Computed values

| Compound | Space group | Theory | Result | measured |
|---|---|---|---|---|
| GaO | Imm2, #44 | r²SCAN | mass per unit volume 4.65 g/cm3; energy relative to the most stable decomposition products 37 meV per atom; atomisation energy per atom 4.57 eV/atom | - |
| PdLa2BaO5 | P4/mbm, #127 | r²SCAN | mass per unit volume 7.09 g/cm3; energy relative to the most stable decomposition products -27 meV per atom; atomisation energy per atom 6.03 eV/atom | - |
| Cu3AsTe4 | I-42m | r2SCAN+rVV10 | mass per unit volume 6.18 g/cm3; energy relative to the most stable decomposition products 13 meV per atom; atomisation energy per atom 3.22 eV/atom; N(E_F) 0.28 per eV per atom | - |
| TiN | - | LDA | mass per unit volume 5.66 g/cm3; energy relative to the most stable decomposition products -85 meV per atom; N(E_F) 0.39 per eV per atom | density = 5.44 g/cm³ (cubic, theoretical (X-ray) density) |